compound  system  method  remark  σ_ion (total, electron impact, 70 eV) [Å²]  σ_ion (total, electron impact, 100 eV) [Å²]  σ_ion (total, electron impact, 200 eV) [Å²]  σ_ion (total, electron impact, 500 eV) [Å²]  σ_ion (total, electron impact, 1000 eV) [Å²]
gaseous SiMe(NHMe)  name: methyl(methylamido)silicon  binary-encounter-Bethe (BEB) theory on Hartree-Fock orbitals with an ωB97M-V threshold  not checked against measurements  11.7  11.2  8.62  4.95  2.98
gaseous Co(SiCl3)  name: (trichlorosilyl)cobalt  binary-encounter-Bethe (BEB) theory on Hartree-Fock orbitals with an ωB97M-V threshold  not checked against measurements; Hartree-Fock's electronic state may differ from DFT's  15.7  15.3  12.3  7.38  4.54